Calculated properties

According to DFT-PBE, Ni substituting for Zn in MgZnO2 (P3m1) (1 in 9) has a net spin moment of the cell of 2 μB and a largest spin moment on one atom of 1.539 μB.
According to DFT-r2SCAN, germanium substituting for bismuth in tetragonal scheelite BiVO$_4$ (I4$_1$/a) (1 out of 4) has a net spin moment of the cell of 1 μB.
According to TPSS, Fe substituting for Zn in wurtzite ZnS (P63mc) (25% Fe) has a net spin moment of the cell of 4 μB and a largest spin moment on one atom of 3.340 μB.
According to DFT-PBEsol, a neutral vacant indium site (site 2 of 2) in rhombohedral ScIn$_2$GaO$_6$ (R3) (40 atoms per supercell) has a net spin moment of the cell of 3 μB and a largest spin moment on one atom of 0.384 μB.
At the LAK level, zinc substituting for scandium in a sheet of BiScSTe$_2$ (x_Zn = 25%) (remark: doubtful: the moment doesn't fit the electron count, so bands are partly filled on this k-mesh) shows a net spin moment of the cell of 0.556 μB and a largest spin moment on one atom of 0.087 μB.
At the DFT-r2SCAN level, cadmium substituting for scandium in zinc-blende ScN (1 out of 16) shows a net spin moment of the cell of 1 μB and a largest spin moment on one atom of 0.137 μB.
At the DFT-PBEsol level, a neutral vacant zinc site (site 2 of 3) in rhombohedral MgZn$_5$O$_6$ (R3) (24 atoms per supercell) (remark: doubtful: the moment doesn't fit the electron count, so bands are partly filled on this k-mesh) shows a net spin moment of the cell of 1.81 μB and a largest spin moment on one atom of 0.289 μB.
According to optB88-vdW, oxygen substituting for chlorine in trigonal ZrPCl (P3m1) (1-in-9 doping, with +2.4% equibiaxial strain parallel to (0001)) (remark: doubtful) has a net spin moment of the cell of 0.945 μB.
According to mBJ, carbon substituting for nitrogen (site 1 of 2) in hexagonal BN (P$\bar{6}$m2) (x_C = 12.5%) has a net spin moment of the cell of 1 μB and a largest spin moment on one atom of 0.336 μB.
According to DFT (LDA), tin substituting for phosphorus in rhombohedral Na$_4$HgP$_2$ (R$\bar{3}$m) (1 out of 8) (remark: doubtful: the moment doesn't fit the electron count, so bands are partly filled on this k-mesh) has a net spin moment of the cell of 0.753 μB and a largest spin moment on one atom of 0.394 μB.
At the DFT-PBE level, a neutral Al vacancy in Al4As3P (P-43m) (32-atom cell) (remark: doubtful: the moment doesn't fit the electron count, so bands are partly filled on this k-mesh) shows a net spin moment of the cell of 1.881 μB and a largest spin moment on one atom of 0.158 μB.
At the r²SCAN+rVV10 level, a neutral vacant indium site (site 3 of 4) in trigonal Sc$_3$In$_4$GaBAl$_3$N$_{12}$ (P3) (24 atoms per supercell) shows a net spin moment of the cell of 3 μB and a largest spin moment on one atom of 0.656 μB.
According to DFT-PBE, indium substituting for cadmium (site 2 of 3) in trigonal Mg$_3$Cd$_3$SeTe$_5$ (P3m1) (x_In = 11.1%) (remark: doubtful) has a net spin moment of the cell of 0.334 μB and a largest spin moment on one atom of 0.070 μB.
According to DFT (LDA), a neutral vacant cesium site (12-fold site) in tetragonal Cs$_3$NbO$_8$ (I$\bar{4}$2m) (48 atoms per supercell) has a net spin moment of the cell of 0.999 μB and a largest spin moment on one atom of 0.090 μB.
According to LDA+U, phosphorus substituting for selenium (site 5 of 6) in monoclinic Mg$_3$Cd$_2$ZnSe$_6$ (Cm) (x_P = 16.7%) (remark: doubtful) has a net spin moment of the cell of 0.000 μB and a largest spin moment on one atom of 0.000 μB.
At the AM05 level, antimony substituting for cadmium (site 3 of 4) in rhombohedral Cd$_6$SSe$_5$ (R3) (1 out of 12) (remark: doubtful: the moment doesn't fit the electron count, so bands are partly filled on this k-mesh) shows a net spin moment of the cell of 0.779 μB and a largest spin moment on one atom of 0.169 μB.
According to r²SCAN+D4, a neutral vacant cadmium site (next to 3 S and 1 Te) in monoclinic Cd$_2$MgZnS$_3$Te (Pm) (32 atoms per supercell) (remark: doubtful: the moment doesn't fit the electron count, so bands are partly filled on this k-mesh) has a net spin moment of the cell of 1.616 μB and a largest spin moment on one atom of 0.363 μB.
At the DFT-r2SCAN level, a neutral As vacancy (next to 4 Al) in GaAl2As3 (P3m1) (24-atom cell) (remark: doubtful: the moment doesn't fit the electron count, so bands are partly filled on this k-mesh) shows a net spin moment of the cell of 0.777 μB and a largest spin moment on one atom of 0.053 μB.
At the PW91 level, a neutral vacant silicon site (site 2 of 3) in orthorhombic ordered Ge$_{0.25}$Si$_{0.75}$O$_2$ (Pmmm) (36 atoms per supercell) (remark: doubtful: the moment doesn't fit the electron count, so bands are partly filled on this k-mesh) shows a net spin moment of the cell of 3.377 μB and a largest spin moment on one atom of 0.565 μB.
According to DFT-PBEsol, a neutral Ga vacancy (site 2 of 2) in InGaN2 (P3m1) (32-atom cell) (remark: doubtful: the moment doesn't fit the electron count, so bands are partly filled on this k-mesh) has a net spin moment of the cell of 2.75 μB and a largest spin moment on one atom of 0.489 μB.
At the DFT-r2SCAN level, P substituting for O (site 1 of 3) in MgSc2GeO6 (P21/c) (1 in 24) shows a net spin moment of the cell of 1 μB and a largest spin moment on one atom of 0.328 μB.
According to r²SCAN+rVV10, a neutral oxygen self-interstitial in cubic SrTiO$_3$ (40 atoms per supercell) has a net spin moment of the cell of 2 μB and a largest spin moment on one atom of 1.178 μB.
At the r²SCAN+D3(BJ) level, neutral antisite aluminum on the arsenic sublattice (next to 1 Al and 3 Ga) in monoclinic Ga$_2$AlAs$_3$ (P2$_1$) (24 atoms per supercell) (remark: doubtful: the moment doesn't fit the electron count, so bands are partly filled on this k-mesh) shows a net spin moment of the cell of 0.977 μB and a largest spin moment on one atom of 0.083 μB.
According to DFT-PBEsol, a neutral Al vacancy (3-fold site) in La3Al3N2O6 (Cm) (28-atom cell) has a net spin moment of the cell of 0.999 μB and a largest spin moment on one atom of 0.262 μB.
At the DFT-PBE level, a neutral vacant aluminum site (site 4 of 4) in trigonal GaAl$_2$N$_3$ (P3m1) (48 atoms per supercell) shows a net spin moment of the cell of 2.915 μB and a largest spin moment on one atom of 0.442 μB.
At the DFT (LDA) level, carbon substituting for nitrogen in hexagonal H$_4$NF (P6$_3$mc) (1 out of 6) shows a net spin moment of the cell of 1 μB.
According to SCAN, a neutral vacant phosphorus site (next to 3 Al and 1 In) in monoclinic InAl$_4$P$_3$As$_2$ (Cm) (30 atoms per supercell) (remark: doubtful) has a net spin moment of the cell of 0.333 μB and a largest spin moment on one atom of 0.030 μB.
At the revTPSS level, a neutral vacant yttrium site in rhombohedral YLuO$_3$ (R32) (30 atoms per supercell) shows a net spin moment of the cell of 3 μB and a largest spin moment on one atom of 0.607 μB.
At the DFT-PBEsol level, a neutral Ge vacancy in α-quartz GeO2 (P3121) (27-atom cell) shows a net spin moment of the cell of 4 μB and a largest spin moment on one atom of 0.837 μB.
At the DFT-PBE level, the neutral copper interstitial in rhombohedral HfZrN$_2$I$_2$ (R3m) (24 atoms per supercell) (remark: doubtful: the moment doesn't fit the electron count, so bands are partly filled on this k-mesh) shows a net spin moment of the cell of 0.553 μB and a largest spin moment on one atom of 0.054 μB.
At the HSE03 level, the neutral hydrogen interstitial in R8 Si (R$\bar{3}$) (32 atoms per supercell) (remark: doubtful) shows a net spin moment of the cell of 0.487 μB and a largest spin moment on one atom of 0.023 μB.
At the PBE+D3 level, a neutral aluminum self-interstitial in trigonal ordered AlSe$_{0.75}$S$_{0.25}$ (P3m1) (32 atoms per supercell) (remark: doubtful) shows a net spin moment of the cell of 0.340 μB and a largest spin moment on one atom of 0.061 μB.